Calculated properties

- Sr8ZnBi5 (#82), H_i^{×} defect, 28-atom cell, from the pure elements: SevenNet-0 (machine-learned potential) formation energy -0.40 eV
- CaZnSi2N4 (#82), V_Si^{×} defect (site 1 of 2), 40-atom cell, from the pure elements: PBEsol formation energy 9.00 eV
- tricopper silicide (#12), V_Si^{×} defect, 32-atom cell, Cu-rich: HSE06 (remark: doubtful: it includes the strain energy of another functional's geometry) formation energy 0.36 eV
- Ca4MgAg (P4/mmm), neutral Ca interstitial, 24-atom cell, from the pure elements: PBEsol formation energy 2.08 eV
- SrIrRh2Ga4 (#166), Ir_Ga^{×} defect (13-fold site), 32-atom cell, from the pure elements: HSE06 (remark: doubtful: it includes the strain energy of another functional's geometry) formation energy 2.32 eV
- CaInAlF6 (P312), neutral Cu interstitial, 27-atom cell, from the pure elements: PBEsol formation energy 3.07 eV
- Sc4InS2 (Cmcm), neutral S vacancy, 28-atom cell, from the pure elements: r2SCAN formation energy 4.88 eV
- AgZnGaSe3 (#8), Ga_Ag^{×} defect, 36-atom cell, from the pure elements: PBEsol formation energy 0.69 eV